V_S–NH complex near the a-HfO2/monolayer WS2 interface, 1.5 Å from interface 1 in monolayer WS2 by TASK (remark: one site in one model; one charge is only metastable; the passivant doesn't stay bonded at the defect; includes a wider rearrangement of the stack; the same calculation in HSE06 missed its lab check) -> (+2/+1) charge transition level above the VBM of monolayer WS2 -0.53 eV